Computed values

- amorphous InGaZnO₄ with a low mass density of 5.53 g cm⁻³, In atom (bonded to 5 O; 3.26 Å from the defect) at an O vacancy holding one H (charge +1; as H on metal; the missing O was bonded to 2 In and 1 Ga; nearest metals In at 2.0 Å, In at 2.2 Å, Ga at 2.9 Å, Ga at 3.1 Å and Zn at 3.2 Å): DFT (r2SCAN) (remark: not checked against measurements; a learned potential made the glass; without the cell's charged background, about 0.2 eV higher per unit of positive charge; with the core hole its sign may differ) initial-state indium 1s core-electron binding energy minus its mean value in the film without defects 0.02 eV, initial-state chemical shift of the In 1s XPS binding energy from the same atom's defect-free value -0.02 eV